First-principles data

a-SiO₂ terminated by OH at an areal density of 4.1 nm⁻², band of the bend of OH bonded to Si (mixed with the motion of the slab's own bonds; Si-O stretch of OH bonded to Si; the 2nd highest in wavenumber of 3 such; one mode per cell) at the reacting site before the step O-H* + Si(nPr)(OMe)3 → O-Si(OMe)3* + C3H8, in-plane cell area of 1.5 nm² | r²SCAN+rVV10 (remark: one small patch, and a learned potential made the glass; less sure, as it couples to atoms that were held) | assigned motion's contribution to the vibrational band 59 %
β-Si₃N₄(0001) surface terminated with 6.0 NH₂ and 6.0 NH per nm², band of the rock of CH3 bonded to C (mixed with the C-C stretch of CH3 bonded to C; the 3rd highest in wavenumber of 4 such; 4 modes per cell) at the reacting site after the step N-H* + Mo(NtBu)2(NMe2)2 → N-Mo(NtBu)2(NMe2)* + HNMe2, in-plane cell area of 1.5 nm² | r²SCAN+rVV10 (remark: the product may have lower forms) | assigned motion's contribution to the vibrational band 70 %